Calculated properties

transition-state theory on HSE06-D3(BJ)//r2SCAN+rVV10 run on amorphous HfO2 with 6.7 OH/nm², trimethylgallium adsorbed on a full inhibitor layer of aniline (bound by aniline + OH* → C6H6N* + H2O; 4.2 per nm²), less one molecule per cell,, 10 Pa gas pressure, 1.19 nm² cell (remark: not checked against measurements; one patch of a glass that a learned potential made; with estimated vibrations) finished: log10 θ_mol,eq (fractional, non-reactive) at 250 °C = -5.5